At the r2SCAN level, tungsten at the (101̄1)[12̄10] symmetric tilt grain boundary in hcp ruthenium (substituting for Ru 2.3 Å from the boundary plane, one solute atom per 0.66 nm²) (remark: this method missed its lab check) shows a segregation energy relative to a substitutional site in bulk Ru (negative = favorable segregation) of -0.05 eV.

According to r2SCAN, Co at the coincidence interface of Ru(0001) with Si-terminated 3C-SiC(111) (substituting for Ru 1.2 Å from the interface plane, one solute atom per 0.76 nm², matched at 4:3 surface cells, rotated by 30°, SiC strained by 1.4% and 1.4%) (remark: not checked against measurements; an idealized interface, with no sites tried inside the SiC) has a segregation energy relative to a substitutional site in bulk Ru (negative = favorable segregation) of -0.36 eV.

At the RPBE level, Zr at the coincidence interface of Ru(0001) with β-Si3N4(0001) (one solute atom per 1.58 nm², matched at 25:3 surface cells, rotated by 30°, Si3N4 strained by 2.6% and 2.6%) (remark: not checked against measurements; an idealized interface, with no sites tried inside the Si3N4) shows a ΔE_seg for the most stable segregation site, bulk Ru substitutional reference (negative = attractive) of -1.99 eV.

At the r2SCAN level, phosphorus at the coincidence interface joining Ru(0001) to bcc Ta(110) (substituting on the most compressed Ru site, one solute atom per 0.76 nm², matched at 6:5 surface cells, rotated by 19.5°, Ta strained by 0.2% and -1.8%) (remark: not checked against measurements; an idealized interface, with no sites tried inside the Ta) shows a segregation energy relative to a substitutional site in bulk Ru (negative = favorable segregation) of -0.15 eV.

According to r2SCAN, phosphorus at the coincidence-lattice interface of ruthenium (0001) with the titanium-terminated (111) face of TiN (substituting on the most open Ru site, one solute atom per 1.01 nm², matched at 16:13 surface cells, rotated by 13.9°, TiN strained by 0.3% and 0.3%) (remark: not checked against measurements; an idealized interface, with no sites tried inside the TiN) has a segregation energy relative to a substitutional site in bulk Ru (negative = favorable segregation) of -0.92 eV.

At the r2SCAN level, Mo at the coincidence-site interface formed by Ru(0001) and WC-structure TaN(0001) with Ta termination (one solute atom per 1.01 nm², matched at 16:13 surface cells, rotated by 13.9°, TaN strained by 2.2% and 2.2%) (remark: not checked against measurements; an idealized interface, with no sites tried inside the TaN) shows a ΔE_seg for the most stable segregation site, bulk Ru substitutional reference (negative = attractive) of -0.12 eV.

According to r2SCAN, interfacial Si at coincident Ru(0001)/low-quartz SiO₂(0001) (O-terminated) (substituting for Ru 0.9 Å from the interface plane, one solute atom per 0.82 nm², matched at 13:4 surface cells, rotated by 13.9°, SiO2 strained by -0.9% and -0.9%) (remark: not checked against measurements; an idealized interface, with no sites tried inside the SiO2; a lower, rearranged form isn't counted) has a segregation energy relative to a substitutional site in bulk Ru (negative = favorable segregation) of -1.03 eV.

At the RPBE level, S at the coincidence interface of Ru(0001) with Al-terminated α-Al2O3(0001) (one solute atom per 0.76 nm², matched at 3:1 surface cells, rotated by 30°, Al2O3 strained by -1.6% and -1.6%) (remark: not checked against measurements; an idealized interface, with no sites tried inside the Al2O3; the cell's two interfaces act on each other across the thin layer; a lower structure may exist) shows a ΔE_seg for the most stable segregation site, bulk Ru substitutional reference (negative = attractive) of -1.67 eV.